Calculated properties

Within r²SCAN+rVV10 on rescaled rev-vdW-DF2 geometries, subsurface oxygen occupying an interstitial position in Ru(0001) (weakest-bound of 9 O_ads per cell (15.7 nm⁻²) taken to its lowest-energy O_sub site ≤ 2.15 Å deep, the rest remaining O_ads) (remark: the same calculation in rev-vdW-DF2 missed its lab check on pure metals) is found to have an energy difference ΔE with respect to O at the surface adsorption site of 2.42 eV.